Ca$_{2}$LaCu$_{6}$ [No. 191]
functional: r2SCAN
width of the spectral range with hyperbolic behavior: 0.00 eV
CIELAB chroma C*$_{ab}$: 10
CIELAB lightness: 79.6
CIE a*: 7
CIELAB yellow-blue coordinate b*: 7
minimum plasma frequency over polarization directions: 4.03 eV

KC$_{2}$O$_{2}$N$_{5}$ [No. 14]
functional: HSE06
calculated E$_{gap}$: 3.9 eV